Calculated properties

| compound | system | theory | remark | result |
|---|---|---|---|---|
| gaseous Al(nPr)Cl | name: chloro(propyl)aluminium | binary-encounter-Bethe (BEB) theory on G0W0 levels//ωB97X-D3(BJ) | not checked against measurements | electron-impact ionization rate coefficient (Maxwellian electrons, kT = 2 eV) 5.9e-16 m³/s; electron-impact ionization rate coefficient (Maxwellian electrons, kT = 3 eV) 4.1e-15 m³/s; electron-impact ionization rate coefficient (Maxwellian electrons, kT = 5 eV) 2.5e-14 m³/s; electron-impact ionization rate coefficient (Maxwellian electrons, kT = 10 eV) 1.2e-13 m³/s |
| gaseous Ru(allyl)I(CO)3 | name: (allyl)tricarbonyliodoruthenium | binary-encounter-Bethe (BEB) theory on G0W0 levels//ωB97X-D3(BJ) | not checked against measurements | electron-impact ionization rate coefficient (Maxwellian electrons, kT = 2 eV) 1.4e-15 m³/s; electron-impact ionization rate coefficient (Maxwellian electrons, kT = 3 eV) 8.8e-15 m³/s; electron-impact ionization rate coefficient (Maxwellian electrons, kT = 5 eV) 4.7e-14 m³/s; electron-impact ionization rate coefficient (Maxwellian electrons, kT = 10 eV) 2.1e-13 m³/s |
| gaseous Y(NH2)(OEt)2 | name: amidodiethoxoyttrium | binary-encounter-Bethe (BEB) theory on G0W0 levels//ωB97X-D3(BJ) | not checked against measurements | electron-impact ionization rate coefficient (Maxwellian electrons, kT = 2 eV) 7.3e-16 m³/s; electron-impact ionization rate coefficient (Maxwellian electrons, kT = 3 eV) 5.4e-15 m³/s; electron-impact ionization rate coefficient (Maxwellian electrons, kT = 5 eV) 3.3e-14 m³/s; electron-impact ionization rate coefficient (Maxwellian electrons, kT = 10 eV) 1.7e-13 m³/s |
| gaseous TaF5(PMe3) | name: pentafluoro(trimethylphosphine)tantalum | binary-encounter-Bethe (BEB) theory on G0W0 levels//ωB97X-D3(BJ) | not checked against measurements | electron-impact ionization rate coefficient (Maxwellian electrons, kT = 2 eV) 1.7e-16 m³/s; electron-impact ionization rate coefficient (Maxwellian electrons, kT = 3 eV) 2e-15 m³/s; electron-impact ionization rate coefficient (Maxwellian electrons, kT = 5 eV) 1.8e-14 m³/s; electron-impact ionization rate coefficient (Maxwellian electrons, kT = 10 eV) 1.2e-13 m³/s |
| gaseous InMe(OH2) | name: aqua(methyl)indium | binary-encounter-Bethe (BEB) theory on G0W0 levels//ωB97X-D3(BJ) | not checked against measurements | electron-impact ionization rate coefficient (Maxwellian electrons, kT = 2 eV) 1.1e-15 m³/s; electron-impact ionization rate coefficient (Maxwellian electrons, kT = 3 eV) 5.3e-15 m³/s; electron-impact ionization rate coefficient (Maxwellian electrons, kT = 5 eV) 2.3e-14 m³/s; electron-impact ionization rate coefficient (Maxwellian electrons, kT = 10 eV) 9.2e-14 m³/s |
| gaseous Pt(OAc) | name: (acetato)platinum | binary-encounter-Bethe (BEB) theory on G0W0 levels//ωB97X-D3(BJ) | not checked against measurements | electron-impact ionization rate coefficient (Maxwellian electrons, kT = 2 eV) 6.9e-16 m³/s; electron-impact ionization rate coefficient (Maxwellian electrons, kT = 3 eV) 4.7e-15 m³/s; electron-impact ionization rate coefficient (Maxwellian electrons, kT = 5 eV) 2.6e-14 m³/s; electron-impact ionization rate coefficient (Maxwellian electrons, kT = 10 eV) 1.2e-13 m³/s |
| gaseous BBr2 | name: boron dibromide | binary-encounter-Bethe (BEB) theory on G0W0 levels//ωB97X-D3(BJ) | not checked against measurements | electron-impact ionization rate coefficient (Maxwellian electrons, kT = 2 eV) 3.6e-16 m³/s; electron-impact ionization rate coefficient (Maxwellian electrons, kT = 3 eV) 2.8e-15 m³/s; electron-impact ionization rate coefficient (Maxwellian electrons, kT = 5 eV) 1.7e-14 m³/s; electron-impact ionization rate coefficient (Maxwellian electrons, kT = 10 eV) 8.2e-14 m³/s |
| gaseous ZnMe2(NMe3) | name: dimethyl(trimethylamine)zinc | binary-encounter-Bethe (BEB) theory on G0W0 levels//ωB97X-D3(BJ) | not checked against measurements | electron-impact ionization rate coefficient (Maxwellian electrons, kT = 2 eV) 5.8e-16 m³/s; electron-impact ionization rate coefficient (Maxwellian electrons, kT = 3 eV) 4.3e-15 m³/s; electron-impact ionization rate coefficient (Maxwellian electrons, kT = 5 eV) 2.7e-14 m³/s; electron-impact ionization rate coefficient (Maxwellian electrons, kT = 10 eV) 1.4e-13 m³/s |
| gaseous GaMe2(NEtMe) | name: (ethylmethylamido)dimethylgallium | binary-encounter-Bethe (BEB) theory on G0W0 levels//ωB97X-D3(BJ) | not checked against measurements | electron-impact ionization rate coefficient (Maxwellian electrons, kT = 2 eV) 6.5e-16 m³/s; electron-impact ionization rate coefficient (Maxwellian electrons, kT = 3 eV) 4.7e-15 m³/s; electron-impact ionization rate coefficient (Maxwellian electrons, kT = 5 eV) 2.9e-14 m³/s; electron-impact ionization rate coefficient (Maxwellian electrons, kT = 10 eV) 1.5e-13 m³/s |
| gaseous TaCl(OH) | name: chloro(hydroxo)tantalum | binary-encounter-Bethe (BEB) theory on Hartree-Fock orbitals with an ωB97M-V threshold | not checked against measurements; a ground state's spin is unsure | electron-impact ionization rate coefficient (Maxwellian electrons, kT = 2 eV) 7.9e-16 m³/s |
| gaseous MoCl3Br | name: bromotrichloromolybdenum | binary-encounter-Bethe (BEB) theory on G0W0 levels//ωB97X-D3(BJ) | not checked against measurements | electron-impact ionization rate coefficient (Maxwellian electrons, kT = 2 eV) 4.6e-16 m³/s; electron-impact ionization rate coefficient (Maxwellian electrons, kT = 3 eV) 4e-15 m³/s; electron-impact ionization rate coefficient (Maxwellian electrons, kT = 5 eV) 2.7e-14 m³/s; electron-impact ionization rate coefficient (Maxwellian electrons, kT = 10 eV) 1.4e-13 m³/s |
| gaseous GaMe3(py) | name: trimethyl(pyridine)gallium | binary-encounter-Bethe (BEB) theory on G0W0 levels//ωB97X-D3(BJ) | not checked against measurements | electron-impact ionization rate coefficient (Maxwellian electrons, kT = 2 eV) 8.1e-16 m³/s; electron-impact ionization rate coefficient (Maxwellian electrons, kT = 3 eV) 6.1e-15 m³/s; electron-impact ionization rate coefficient (Maxwellian electrons, kT = 5 eV) 3.8e-14 m³/s; electron-impact ionization rate coefficient (Maxwellian electrons, kT = 10 eV) 1.9e-13 m³/s |
| gaseous SO2F2 | name: sulfuryl fluoride | binary-encounter-Bethe (BEB) theory on G0W0 levels//ωB97X-D3(BJ) | not checked against measurements | electron-impact ionization rate coefficient (Maxwellian electrons, kT = 2 eV) 2e-17 m³/s; electron-impact ionization rate coefficient (Maxwellian electrons, kT = 3 eV) 3.2e-16 m³/s; electron-impact ionization rate coefficient (Maxwellian electrons, kT = 5 eV) 3.6e-15 m³/s; electron-impact ionization rate coefficient (Maxwellian electrons, kT = 10 eV) 2.9e-14 m³/s |
| gaseous TiCl2Br2 | name: dibromodichlorotitanium | binary-encounter-Bethe (BEB) theory on G0W0 levels//ωB97X-D3(BJ) | not checked against measurements | electron-impact ionization rate coefficient (Maxwellian electrons, kT = 2 eV) 3.9e-16 m³/s; electron-impact ionization rate coefficient (Maxwellian electrons, kT = 3 eV) 3.7e-15 m³/s; electron-impact ionization rate coefficient (Maxwellian electrons, kT = 5 eV) 2.6e-14 m³/s; electron-impact ionization rate coefficient (Maxwellian electrons, kT = 10 eV) 1.4e-13 m³/s |
| gaseous SiHFBrI | name: bromofluoroiodosilane | binary-encounter-Bethe (BEB) theory on G0W0 levels//ωB97X-D3(BJ) | not checked against measurements | electron-impact ionization rate coefficient (Maxwellian electrons, kT = 2 eV) 3.9e-16 m³/s; electron-impact ionization rate coefficient (Maxwellian electrons, kT = 3 eV) 3.3e-15 m³/s; electron-impact ionization rate coefficient (Maxwellian electrons, kT = 5 eV) 2.1e-14 m³/s; electron-impact ionization rate coefficient (Maxwellian electrons, kT = 10 eV) 1e-13 m³/s |
| gaseous WF2(OH) | name: difluoro(hydroxo)tungsten | binary-encounter-Bethe (BEB) theory on G0W0 levels//ωB97X-D3(BJ) | not checked against measurements; a ground state's spin is unsure | electron-impact ionization rate coefficient (Maxwellian electrons, kT = 2 eV) 3.2e-16 m³/s; electron-impact ionization rate coefficient (Maxwellian electrons, kT = 3 eV) 2.1e-15 m³/s; electron-impact ionization rate coefficient (Maxwellian electrons, kT = 5 eV) 1.2e-14 m³/s; electron-impact ionization rate coefficient (Maxwellian electrons, kT = 10 eV) 6.2e-14 m³/s |
| gaseous Mo(NtBu)Cl | name: (tert-butylimido)chloromolybdenum | binary-encounter-Bethe (BEB) theory on G0W0 levels//ωB97X-D3(BJ) | not checked against measurements | electron-impact ionization rate coefficient (Maxwellian electrons, kT = 2 eV) 7.9e-16 m³/s; electron-impact ionization rate coefficient (Maxwellian electrons, kT = 3 eV) 5.8e-15 m³/s; electron-impact ionization rate coefficient (Maxwellian electrons, kT = 5 eV) 3.5e-14 m³/s; electron-impact ionization rate coefficient (Maxwellian electrons, kT = 10 eV) 1.7e-13 m³/s |
| gaseous RhCl(NH2) | name: amidochlororhodium | binary-encounter-Bethe (BEB) theory on G0W0 levels//ωB97X-D3(BJ) | not checked against measurements; a ground state's spin is unsure | electron-impact ionization rate coefficient (Maxwellian electrons, kT = 2 eV) 5.5e-16 m³/s; electron-impact ionization rate coefficient (Maxwellian electrons, kT = 3 eV) 3.9e-15 m³/s; electron-impact ionization rate coefficient (Maxwellian electrons, kT = 5 eV) 2.2e-14 m³/s; electron-impact ionization rate coefficient (Maxwellian electrons, kT = 10 eV) 1e-13 m³/s |
| gaseous Pt(OH)(acac) | name: (acetylacetonato)(hydroxo)platinum | binary-encounter-Bethe (BEB) theory on G0W0 levels//ωB97X-D3(BJ) | not checked against measurements | electron-impact ionization rate coefficient (Maxwellian electrons, kT = 2 eV) 9.3e-16 m³/s; electron-impact ionization rate coefficient (Maxwellian electrons, kT = 3 eV) 6.3e-15 m³/s; electron-impact ionization rate coefficient (Maxwellian electrons, kT = 5 eV) 3.6e-14 m³/s; electron-impact ionization rate coefficient (Maxwellian electrons, kT = 10 eV) 1.8e-13 m³/s |
| gaseous IrO2Cl2 | name: dichlorodioxoiridium | binary-encounter-Bethe (BEB) theory on G0W0 levels//ωB97X-D3(BJ) | not checked against measurements | electron-impact ionization rate coefficient (Maxwellian electrons, kT = 2 eV) 2.1e-16 m³/s; electron-impact ionization rate coefficient (Maxwellian electrons, kT = 3 eV) 2.1e-15 m³/s; electron-impact ionization rate coefficient (Maxwellian electrons, kT = 5 eV) 1.6e-14 m³/s; electron-impact ionization rate coefficient (Maxwellian electrons, kT = 10 eV) 9.1e-14 m³/s |
| gaseous MoCp | name: (cyclopentadienyl)molybdenum | binary-encounter-Bethe (BEB) theory on Hartree-Fock orbitals with an ωB97M-V threshold | not checked against measurements | electron-impact ionization rate coefficient (Maxwellian electrons, kT = 2 eV) 2.2e-15 m³/s |
| gaseous GeH2(NMe3) | name: dihydrido(trimethylamine)germanium | binary-encounter-Bethe (BEB) theory on G0W0 levels//ωB97X-D3(BJ) | not checked against measurements | electron-impact ionization rate coefficient (Maxwellian electrons, kT = 2 eV) 1.2e-15 m³/s; electron-impact ionization rate coefficient (Maxwellian electrons, kT = 3 eV) 6.4e-15 m³/s; electron-impact ionization rate coefficient (Maxwellian electrons, kT = 5 eV) 3.1e-14 m³/s; electron-impact ionization rate coefficient (Maxwellian electrons, kT = 10 eV) 1.4e-13 m³/s |
| gaseous GeMe2I2 | name: diiododimethylgermane | binary-encounter-Bethe (BEB) theory on G0W0 levels//ωB97X-D3(BJ) | not checked against measurements | electron-impact ionization rate coefficient (Maxwellian electrons, kT = 2 eV) 1e-15 m³/s; electron-impact ionization rate coefficient (Maxwellian electrons, kT = 3 eV) 7.2e-15 m³/s; electron-impact ionization rate coefficient (Maxwellian electrons, kT = 5 eV) 4.1e-14 m³/s; electron-impact ionization rate coefficient (Maxwellian electrons, kT = 10 eV) 1.8e-13 m³/s |
| gaseous SiH3(tBu) | name: (tert-butyl)silane | binary-encounter-Bethe (BEB) theory on G0W0 levels//ωB97X-D3(BJ) | not checked against measurements | electron-impact ionization rate coefficient (Maxwellian electrons, kT = 2 eV) 2.8e-16 m³/s; electron-impact ionization rate coefficient (Maxwellian electrons, kT = 3 eV) 2.7e-15 m³/s; electron-impact ionization rate coefficient (Maxwellian electrons, kT = 5 eV) 2e-14 m³/s; electron-impact ionization rate coefficient (Maxwellian electrons, kT = 10 eV) 1.1e-13 m³/s |
| gaseous SiHClI2 | name: chlorodiiodosilane | binary-encounter-Bethe (BEB) theory on G0W0 levels//ωB97X-D3(BJ) | not checked against measurements | electron-impact ionization rate coefficient (Maxwellian electrons, kT = 2 eV) 6.8e-16 m³/s; electron-impact ionization rate coefficient (Maxwellian electrons, kT = 3 eV) 5.3e-15 m³/s; electron-impact ionization rate coefficient (Maxwellian electrons, kT = 5 eV) 3.2e-14 m³/s; electron-impact ionization rate coefficient (Maxwellian electrons, kT = 10 eV) 1.5e-13 m³/s |
| gaseous Mn2(CO)10 | name: dimanganese decacarbonyl | binary-encounter-Bethe (BEB) theory on G0W0 levels//ωB97X-D3(BJ) | not checked against measurements | electron-impact ionization rate coefficient (Maxwellian electrons, kT = 2 eV) 9.4e-16 m³/s; electron-impact ionization rate coefficient (Maxwellian electrons, kT = 3 eV) 6.2e-15 m³/s; electron-impact ionization rate coefficient (Maxwellian electrons, kT = 5 eV) 3.8e-14 m³/s; electron-impact ionization rate coefficient (Maxwellian electrons, kT = 10 eV) 2.1e-13 m³/s |
| gaseous tBuI | name: tert-butyl iodide | binary-encounter-Bethe (BEB) theory on G0W0 levels//ωB97X-D3(BJ) | not checked against measurements | electron-impact ionization rate coefficient (Maxwellian electrons, kT = 2 eV) 6.7e-16 m³/s; electron-impact ionization rate coefficient (Maxwellian electrons, kT = 3 eV) 4.8e-15 m³/s; electron-impact ionization rate coefficient (Maxwellian electrons, kT = 5 eV) 2.8e-14 m³/s; electron-impact ionization rate coefficient (Maxwellian electrons, kT = 10 eV) 1.3e-13 m³/s |
| gaseous Ga(OEt)2 | name: diethoxogallium | binary-encounter-Bethe (BEB) theory on G0W0 levels//ωB97X-D3(BJ) | not checked against measurements | electron-impact ionization rate coefficient (Maxwellian electrons, kT = 2 eV) 4.4e-16 m³/s; electron-impact ionization rate coefficient (Maxwellian electrons, kT = 3 eV) 3.5e-15 m³/s; electron-impact ionization rate coefficient (Maxwellian electrons, kT = 5 eV) 2.3e-14 m³/s; electron-impact ionization rate coefficient (Maxwellian electrons, kT = 10 eV) 1.2e-13 m³/s |
| gaseous CoCl2 | name: cobalt dichloride | binary-encounter-Bethe (BEB) theory on G0W0 levels//ωB97X-D3(BJ) | not checked against measurements | electron-impact ionization rate coefficient (Maxwellian electrons, kT = 2 eV) 1.6e-16 m³/s; electron-impact ionization rate coefficient (Maxwellian electrons, kT = 3 eV) 1.6e-15 m³/s; electron-impact ionization rate coefficient (Maxwellian electrons, kT = 5 eV) 1.2e-14 m³/s; electron-impact ionization rate coefficient (Maxwellian electrons, kT = 10 eV) 6.6e-14 m³/s |
| gaseous ZnCl(OSiH3) | name: chloro(siloxo)zinc | binary-encounter-Bethe (BEB) theory on G0W0 levels//ωB97X-D3(BJ) | not checked against measurements | electron-impact ionization rate coefficient (Maxwellian electrons, kT = 2 eV) 1.8e-16 m³/s; electron-impact ionization rate coefficient (Maxwellian electrons, kT = 3 eV) 1.8e-15 m³/s; electron-impact ionization rate coefficient (Maxwellian electrons, kT = 5 eV) 1.4e-14 m³/s; electron-impact ionization rate coefficient (Maxwellian electrons, kT = 10 eV) 7.5e-14 m³/s |
| gaseous WO2(OH) | name: hydroxodioxotungsten | binary-encounter-Bethe (BEB) theory on G0W0 levels//ωB97X-D3(BJ) | not checked against measurements | electron-impact ionization rate coefficient (Maxwellian electrons, kT = 2 eV) 1.6e-16 m³/s; electron-impact ionization rate coefficient (Maxwellian electrons, kT = 3 eV) 1.5e-15 m³/s; electron-impact ionization rate coefficient (Maxwellian electrons, kT = 5 eV) 1.1e-14 m³/s; electron-impact ionization rate coefficient (Maxwellian electrons, kT = 10 eV) 6e-14 m³/s |
| gaseous AuCl3 | name: gold trichloride | binary-encounter-Bethe (BEB) theory on Hartree-Fock orbitals with an ωB97M-V threshold | not checked against measurements | electron-impact ionization rate coefficient (Maxwellian electrons, kT = 2 eV) 1.8e-16 m³/s; electron-impact ionization rate coefficient (Maxwellian electrons, kT = 3 eV) 1.9e-15 m³/s |